Task: estimate the RPBE//rev-vdW-DF2 result for BC* → B* + C* on NbSi2(10-12) (Si-terminated) (remark: the saddle has no imaginary mode on a rigid slab; the surface itself rearranges; the barrier may be too low, as DFT didn't follow the whole path).
Answer: activation barrier from the adsorbed reactant 1.39 eV

Q: What does r²SCAN+rVV10 with HSE06 band edges give for antimony on the cadmium site in cadmoselite (cadmium selenide) (using elemental reference phases for the atomic chemical potentials) (remark: not checked against measurements)?
A: The formation energy with Fermi level in mid gap is 1.77 eV and the most stable charge with Fermi level in mid gap is 1 e.